Formula	Space group	Method	Result
triclinic ReCrO6	P1, no. 1	r2SCAN meta-GGA	crystallographic density Dx 5.26 g cm⁻³; atomization energy per atom 5.17 eV atom⁻¹
monoclinic KCu2H3O10Se2	C2/m, no. 12	r2SCAN meta-GGA	calculated min. direct gap 1.11 eV